monoclinic CuF2: theory against experiment

### Formation energy
| source | value | notes |
|---|---|---|
| revTPSS | -1.425 eV/atom | calculated |
| HSEsol | -1.835 eV/atom | calculated |
| the RPA on formation and cohesion (on r²SCAN's orbitals) | -1.75 eV/atom | calculated |
| r²SCAN+U | -1.879 eV/atom | calculated |
| vdW-DF3-opt2 | -1.614 eV/atom | calculated |
| PBE | -1.512 eV/atom | calculated |
| PET-MAD-S 1.6 (machine-learned potential) | -1.711 eV/atom | calculated |
| PBE0 | -1.866 eV/atom | calculated |
| rev-vdW-DF2 | -1.59 eV/atom | calculated |
| LDA | -1.643 eV/atom | calculated |
| vdW-DF-cx | -1.521 eV/atom | calculated |
| MACE-MPA-0 (a learned potential that was trained on PBE), at its own relaxed structure and not DFT's | -1.483 eV/atom | calculated |
| PBEsol | -1.479 eV/atom | calculated |
| BEEF-vdW | -1.625 eV/atom | calculated |
| measured | -542.7 kJ/mol, or -1.875 eV/atom | formation enthalpy, 298 K |
| measured | -128.8 kcal/mol, or -1.862 eV/atom | formation enthalpy, single crystal, 298.15 K, fluorine combustion calorimetry |